{"formula": "TaVSe5", "sg": "I4mm", "xc": "DFT-PBEsol", "average DOS within approximately ±0.2 eV of the Fermi level [states/eV per atom]": 0.660, "spin polarization ratio near the Fermi energy [%]": 4.49}
{"formula": "Pt5NiGe3Si", "sg": "Amm2", "xc": "DFT-r2SCAN", "average DOS within approximately ±0.2 eV of the Fermi level [states/eV per atom]": 0.386}
{"formula": "CdMg3O4", "sg": "Cm", "case": "+5.4% shear strain between [010] and [001]", "xc": "DFT-PBE", "mean nearest-neighbour distance [Å]": 2.014, "minimum first-shell distance around O [Å]": 1.963, "d_max from O to its first coordination shell [Å]": 2.212}
{"formula": "ZrCoAuIn", "sg": "P4mm", "xc": "PET-OMat-S (machine-learned potential)", "elastic stiffness coefficient c44 [GPa]": 15.60, "VRH Poisson's ratio": 0.409, "longitudinal sound speed in the polycrystalline material [km/s]": 3.371, "aggregate shear-wave velocity VS [km/s]": 1.321, "Debye temperature from elastic constants [K]": 169.2}
{"formula": "Cu₂AuAl", "sg": "F4̄3m, No. 216", "case": "lattice fixed to that of Cu₂AuSn", "xc": "PET-MAD-S 1.6 (machine-learned potential)", "remark": "without LO-TO splitting", "highest optical phonon frequency at Γ [cm^-1]": 167}
{"formula": "rhombohedral BaTiO₃", "sg": "R3m, No. 160", "case": "+3% biaxial strain parallel to (0001)", "xc": "DFT-HSE06", "theoretical minimum direct band gap [eV]": 4.743, "experiment": "unstrained BaTiO3 (P4mm): smallest direct gap = 3.05 eV (298 K, optical absorption)"}
{"formula": "RbTiSSe", "sg": "Pmm2, No. 25", "case": "lattice fixed to that of KTiSSe", "xc": "DFT (LDA)", "mean nearest-neighbour distance [Å]": 2.494, "⟨d⟩ from the Rb site to its 4 NNs [Å]": 3.065}
{"formula": "GaNbC₂", "sg": "P3m1, No. 156", "xc": "revPBE", "mean atomic volume [Å^3/atom]": 14.2}